Computed values

1. hydroxylated α-Al2O3(0001), with 15.3 bridging OH per nm², Ta atom (bonded to 5 F, and to O of the surface) of intact adsorbed TaF5, coverage 0.73 per nm²: r2SCAN+rVV10 (remark: a bond of the surface opens) smallest bond length d(Ta–F) 1.86 Å, d_max(Ta–F) 1.92 Å, Ta–O(surf) bond length 2.10 Å, height above the topmost non-hydrogen atom of the adsorbate-free surface 2.5 Å